Simulation summary

Formula, Symmetry, Case, Method, Remark, Result
dissociation of adsorbed Ti(CH₃)Cl₃ into adsorbed TiCl₃ and CH₃ on the Si-terminated C54 TiSi₂(111) surface, -, -, optB88-vdW//rev-vdW-DF2, this method puts whole depositions too far uphill, "energy change of the surface reaction, each species adsorbed on its own -0.28 eV"
acid-base equilibrium [Si(C₃H₂O₄)(OH)₃]⁻ + H₂O ⇌ H⁺ + [Si(C₃H₂O₄)(OH)₄]²⁻ in water, -, "ligand, in any protonation state: malonate", ωB97M-V/SMD//B3LYP-D4 with 12 explicit outer waters plus a DLPNO-CCSD(T) correction found without them, the same calculation in ωB97M-V/SMD missed its lab check; the method's mean absolute error on like measurements is 1.9 log units; a species often fell apart among outer waters, "dissociation constant (pKa, 25 °C) 10.1"
Ta(NH₂)(HF)F₃* on the N-terminated ε-TaN(101̄1) surface, -, -, optB88-vdW//rev-vdW-DF2, the same calculation in rev-vdW-DF2 missed its lab check, "formation energy ΔEf with respect to solid tantalum and gaseous HF, NH₃ and H₂ -8.00 eV"
4H-SiC, P63mc, "Sn on Si's site next to a vacancy of Si, in the lowest form on its migration path", DFT-PBEsol, a rival form or path lies close; not checked against measurements, relaxation volume in charge state 0 -1.4 Å3
(1̄11)-oriented monoclinic ZrO₂ after surface hydroxylation (4.5 × 10¹⁴ OH/cm² in bridging sites), -, "Si atom (bonded to 3 C and Cl) of intact adsorbed SiMe3Cl, adsorption density 0.75 nm⁻²", PBEsol ΔSCF on r²SCAN+rVV10 geometries, "not checked against measurements; at best metastable, as a reacted form is lower", "Si 2p3/2 photoelectron line shift in binding energy, with Si coordinated to 3 C and one Cl in TMCS vapor set to zero -0.54 eV"
GaN, "F4̄3m, No. 216", "twinned slab bounded by two (111) twin boundaries three interplanar spacings apart, both interfaces combined", LDA on r²SCAN geometries, not checked against measurements, planar fault energy -46.3 mJ/m²
HfF₄(100) facet, -, "reaction Hf(CF3COO)2* + F* + CF3COOH(g) → Hf(CF3COO)3* + HF(g) at a top Hf atom (originally bonded to 6 F), 1.52 nm² supercell", r²SCAN+rVV10, not checked against measurements, ΔE_uptake of the ligand -0.51 eV
wet-etch step in which HF in water breaks the B-O bond of the B₂O₃ cluster model B(OH)₂-OB(OH)₂, -, "with 3 extra explicit water molecules and 1 M etchant, via an associative route", ωB97M-V/SMD//B3LYP-D4, this method missed its lab check, "electronic energy of the reactant complex relative to the isolated reactants -30.5 kJ/mol; electronic energy of TS1 (B–F bond formation and H transfer) relative to the separated reactants -7.1 kJ/mol; ΔEel (separated reactants → INT1 adduct) -43.4 kJ/mol; electronic energy of TS2 (H transfer) relative to the separated reactants -25.2 kJ/mol; electronic energy ΔE of intermediate 2 (adduct) referenced to the free reactants -31.0 kJ/mol; ΔE(TS3, B–O cleavage) relative to isolated reactants -27.3 kJ/mol"
reaction Ga(NCO)₃(g) + e⁻ → Ga(NCO)₂⁻(g) + NCO(g), -, -, PBE0-D3(BJ)//ωB97X-D3(BJ), not checked against measurements, thermodynamic energy threshold E_thr at 0 K 1.05 eV
low-cristobalite SiO₂(101) with 4.9 single silanol groups per square nanometre, -, "reaction Hf-O-H* + Sn(NMe2)4 → Hf-O-Sn(NMe2)3* + HNMe2 (next cycle's ligand exchange; following O-H* + HfCl4 → O-HfCl3* + HCl and then O-HfCl3* + H2O → O-HfCl2(OH)* + HCl and then O-HfCl2(OH)* + H2O → O-HfCl(OH)2* + HCl and then O-HfCl(OH)2* + H2O → O-Hf(OH)3* + HCl; the grafted Hf is bonded to one O and one OH of the surface), 1.63 nm² supercell", r²SCAN+rVV10, not checked against measurements, "adsorption energy before reaction, E(adsorbed) − E(separated) -1.67 eV; energy change on going from the separated reactants to the separated products -1.18 eV; reaction energy ΔE, separated reactants → separated products, at the most favorable site found -1.42 eV; reaction energy to the adsorbed product state, referenced to the separated reactants, before desorption -2.43 eV; E_des (product) 1.25 eV"
Si₃N₄, -, "N primary knock-on atom (PKA), β-Si₃N₄, 182-atom supercell, T = 0 K, site not on a 3-fold axis, coordinated by 3 Si, initial velocity along [0.1 -0.05 -0.05 1], 38° from the vector to a bonded atom, Si lying 1.4 Å along and 1.1 Å off the recoil line", r²SCAN molecular dynamics, not checked against measurements; from the kinematics of one head-on collision with a free atom, E_min of Xe ions to transfer Ed (any surviving defect) 56.5 eV; minimum incident electron energy to transfer the threshold displacement energy (any surviving defect) 113 keV
"Gd-substituted Pbca ZrO₂ (antipolar orthorhombic), Gd/(all cations) = 12.5%, compensating O vacancy site fraction = 3.12%", -, "zero stress, one Zr₂₈Gd₄O₆₂ special quasirandom structure (SQS)", r²SCAN+rVV10, not checked against measurements; a more distorted form of the stress-free polar phase is lower, energy above the polar orthorhombic phase (Pca2_1) -16.3 meV per formula unit
YPd₂Ge, "Pnma, No. 62", "r2SCAN-optimized geometry, lattice parameters a > b > c", DFT-r2SCAN, -, ballistic conductance per unit area across the (111) plane 0.223 ×10¹⁵ S/m²
isolated neutral V–In atom pair, -, "lowest state identified, atoms colliding head-on, vs. initial relative kinetic energy", scalar-relativistic LDA, not checked against measurements, classical turning point at 1 eV 1.950 Å; classical turning point at 3 eV 1.843 Å; classical turning point at 10 eV 1.630 Å; classical turning point at 30 eV 1.381 Å; classical turning point at 100 eV 1.092 Å; classical turning point at 300 eV 0.833 Å
gaseous VO2, -, name: vanadium dioxide, binary-encounter-Bethe (BEB) theory on Hartree-Fock orbitals with an ωB97M-V threshold, not checked against measurements; its ionization threshold is unsure; Hartree-Fock's electronic state may differ from DFT's, Maxwell-averaged electron ionisation rate coefficient ⟨σv⟩ at Te = 2 eV 9.3e-17 m³/s; Maxwell-averaged electron ionisation rate coefficient ⟨σv⟩ at Te = 3 eV 8.3e-16 m³/s; Maxwell-averaged electron ionisation rate coefficient ⟨σv⟩ at Te = 5 eV 6e-15 m³/s; Maxwell-averaged electron ionisation rate coefficient ⟨σv⟩ at Te = 10 eV 3.4e-14 m³/s
reaction Ir(Me-amd)(CO)* → Ir(Me-amd)* + CO* on Si-terminated IrSi(011) (axes b < a < c), -, "Me-amd: N,N'-dimethylacetamidinate", harmonic transition-state theory on RPBE//rev-vdW-DF2, -, "log10(k1/s⁻¹), forward step, T = 200 °C -0.3; log10(k1/s⁻¹), forward step, T = 300 °C 2.0; log10(k1/s⁻¹), forward step, T = 400 °C 3.6; base-10 logarithm of the per-site reverse rate constant in s⁻¹ at 300 °C and unit coverages 7.9"